## Ta$_2$CuZn (space group P4mm)
r2SCAN meta-GGA results
Ta 5d PDOS per atom integrated over occupied states: 4.2
normalized first moment of the occupied Ta 5d projected density of states about E$_F$: -2.13 eV
Cu 3d PDOS per atom integrated over occupied states: 9.7
normalized first moment of the occupied Cu 3d projected density of states about E$_F$: -3.42 eV
Zn 3d PDOS per atom integrated over occupied states: 9.9
normalized first moment of the occupied Zn 3d projected density of states about E$_F$: -7.51 eV